Computed values

Crystal	Case	Theory	Remark	Result
clean Co(0001) surface	surface Co atom (bonded to 9 Co, and to 2 C and Mo of the adsorbate; 0.1 Å above the adsorbate-free surface's top heavy atom) beside reacted Mo(CO)6 (split into C5MoO5 (on Co) and CO (on Co)), 1.19 nm⁻² coverage	r2SCAN ΔSCF on r2SCAN+rVV10 geometries	its lab check passed, but had no case like this; other products may be lower; about the mean of a spin-split line	Co 2p3/2 chemical shift referenced to the substrate's own Co 2p3/2 line -0.09 eV; initial-state contribution to the substrate-referenced cobalt 2p3/2 binding-energy shift -0.08 eV; final-state contribution to the Co 2p3/2 core-level shift relative to the substrate peak -0.01 eV
adsorbate-free (111) surface of CoSi<sub>2</sub> with Si/Co/Si as its top three atomic layers	surface Co atom (bonded to 7 Si, and to O of the adsorbate; 0.5 Å below the adsorbate-free surface's top heavy atom) beside reacted CF3COOH (split into OH (on Co and Si) and C2F3O (on Co and Si)), 0.91 nm⁻² coverage	RPBE ΔSCF on r2SCAN+rVV10 geometries	its lab check passed, but had no case like this; other products may be lower	Co 2p3/2 chemical shift referenced to the substrate's own Co 2p3/2 line -0.34 eV